Rh (fcc) sigma-7 (321)[-111] symmetric tilt grain boundary with Cl solute, X_Rh substitutional at the GB, distance to GB plane 1.0 Å, one X atom per 0.81 nm² / r2SCAN (remark: this method missed its lab check) / impurity segregation energy with respect to the substitutional position in bulk Rh (negative = attractive): -1.30 eV